Computed values

| crystal | case | theory | remark | Gibbs energy change under standard-state conditions at 25 °C [kJ mol⁻¹] |
|---|---|---|---|---|
| aqueous conversion of [Fe(C6H5O7)(OH)(H2O)2]⁻ (octahedral, sextet, ligand bound by 1 alcohol O and 2 carboxyl O, protonated at carboxyl O) to [Fe(C6H5O7)(OH)(H2O)]⁻ (trigonal bipyramidal, sextet, ligand bound by 1 alcohol O and 2 carboxyl O, protonated at carboxyl O) | balanced by liquid water; ligand, in any protonation state: citrate | r2SCAN-D4/SMD//B3LYP-D4 with no outer waters | not checked against measurements | 6.7 |
| aqueous conversion of [Hf(SO4)(H2O)7]²⁺ (square antiprismatic, singlet, ligand bound by 1 sulfuryl O) to [Hf(SO4)(H2O)6]²⁺ (dodecahedral, singlet, ligand bound by 2 sulfuryl O) | balanced by liquid water; ligand, in any protonation state: sulfate | ωB97M-V/SMD//B3LYP-D4 with no outer waters | not checked against measurements | -13.7 |
| aqueous conversion of [Ga(H2PO4)2(H2O)4]⁺ (octahedral, singlet, ligand bound by 2 phosphoryl O, protonated at phosphoryl O ×4) to [Ga(H2PO4)(H3PO4)(OH)(H2O)3]⁺ (octahedral, singlet, ligand bound by 2 phosphoryl O, protonated at phosphoryl O ×5) | balanced by liquid water; ligand, in any protonation state: phosphate | r2SCAN-D4/SMD//B3LYP-D4 with no outer waters | not checked against measurements | 3.1 |
| aqueous conversion of [In(C2H3N3)(OH)(H2O)4]²⁺ (octahedral, singlet, ligand bound by 1 ring N, protonated at ring N) to [In(C2H3N3)(OH)(H2O)5]²⁺ (pentagonal bipyramidal, singlet, ligand bound by 1 ring N, protonated at ring N) | balanced by liquid water; ligand, in any protonation state: 1,2,4-triazole | r2SCAN-D4/SMD//B3LYP-D4 with no outer waters | not checked against measurements | 5.7 |